Computed values

* the reaction HBr* → Br* + H* on Si-terminated tetragonal MoSi2(112) precovered with 6.5 Br per nm², 1.24 nm² cell: rev-vdW-DF2 (remark: the layer has a lower arrangement that the search missed; the surface itself rearranges) Br-H distance in the transition state (breaking bond) 1.67 Å, magnitude of the transition state's imaginary frequency (rigid slab) 563 cm-1, net Bader charge on the adsorbate in the transition state -0.25 e, zero-point correction to the forward barrier -0.09 eV